U4O8BrCl3, two-dimensional crystal by SevenNet-l3i5 (machine-learned potential) -> mixing enthalpy ΔH_mix with respect to UO2Br and UO2Cl in the same 2D structure 0.227 meV/atom